## TS2 of aqueous Si-N scission by H2PO4⁻ (silicon nitride modeled as the cluster Si(NH2)3-NH2), 3 further explicit waters, etchant at 1 mol/L, associative path; at this point: Si-N breaks
ωB97M-V/SMD//B3LYP-D4 results
WBI(Si–N_leaving): 0.12
IAO atomic charge at the Si centre: 1.77 e
IAO atomic charge on the departing N atom: -0.84 e

## the gas-phase dissociative ionization e⁻ + SnH2Et → SnH2 + C2H5⁺ + 2 e⁻
r²SCAN-D4//ωB97X-D3(BJ) results
remark: not checked against measurements
thermochemical onset at 0 K: 9.79 eV

## gas-phase DEA pathway from Cu(OAc)2 to the fragment anion OAc⁻ and its neutral counterpart Cu(OAc)
r²SCAN-D4//ωB97X-D3(BJ) results
remark: not checked against measurements
thermochemical onset at 0 K: 0.96 eV

## (Lu, Ta)-codoped t-Hf0.5Zr0.5O2 (P42/nmc) with dopants on 6.25% and 6.25% of cation sites, respectively, unstressed, disorder represented by a single Hf14Zr14Lu2Ta2O64 quasirandom cell
GGA-PBEsol results
remark: not checked against measurements
computed bandgap (counting any defect levels): 3.7 eV